Task: estimate the rev-vdW-DF2 result for hafnium zirconium fluoride (HfZr3F8) [R3m] (remark: doubtful: it includes the strain energy of another functional's geometry).
Answer: ΔEf -2.91 eV atom⁻¹

Task: estimate the MACE-MPA-0+D3(BJ) (machine-learned potential) result for Mo3S3Se2Te [Cm] (+0.75% isotropic strain within the (001) plane).
Answer: softest optical mode frequency at q = 0 (negative if unstable) 94.06 1/cm

Task: estimate the N12-SX result for barium silver fluoride (BaAg2F8) [I422].
Answer: computed band-gap energy 3.93 eV

Task: estimate the BEEF-vdW result for lanthanum palladium zinc germanide (LaPdZnGe2) [I-4m2] (-1% isotropic strain within the (110) plane).
Answer: computed band-gap energy 0.00 eV